ZnAl (R-3m) was studied in r2SCAN meta-GGA, where its average volume per atom equals 15.2 Å³ per atom.
RbAgAuBr₆ (P1, No. 1) was studied in r²SCAN+rVV10, where its distance between the nearest gold and bromine atoms equals 2.43 angstrom, its distance between the nearest silver and bromine atoms equals 2.52 angstrom and its distance between the nearest rubidium and bromine atoms equals 3.38 angstrom.
Within r2SCAN meta-GGA, Pd₇GaAs₂Te₂ (I4/mmm, No. 139) is found to have a DOS(E_F) of 0.29 per eV per atom.
Na₃PuBr₆ (R3, No. 146) was studied in r²SCAN+rVV10, where its formation enthalpy equals -1.83 eV/atom.
Sc₃AuO (I4/mcm, No. 140) was studied in r2SCAN meta-GGA, where its resistivity–mean free path product along the worst axis equals 41.7 ×10⁻¹⁶ Ω m².
Ba2CaZn3F12 (R-3m) was studied in r2SCAN meta-GGA, where its absolute value of eQV_zz/h at the calcium nucleus equals 4.21 MHz, its position of the highest-frequency peak in the calcium NQR spectrum equals 0.902 MHz, its electric field gradient (EFG) V_zz at zinc nuclei equals 4.09 ×10²¹ V/m², its asymmetry parameter of the electric field gradient at Zn equals 0.17, its absolute value of eQV_zz/h at the zinc nucleus equals 12.1 MHz and its position of the highest-frequency peak in the zinc NQR spectrum equals 3.60 MHz.
CuMnGaSe₃ (Cm, No. 8) was studied in r2SCAN meta-GGA, where its largest sphere-integrated spin magnetic moment equals 4.23 μ_B.
Hg6TiP4Cl7 (Pa-3) was studied in r2SCAN meta-GGA, where its NN P–P separation equals 2.22 angstrom, its distance between the nearest titanium and chlorine atoms equals 2.42 angstrom, its distance between the nearest mercury and phosphorus atoms equals 2.46 angstrom and its distance between the nearest phosphorus and chlorine atoms equals 3.32 angstrom.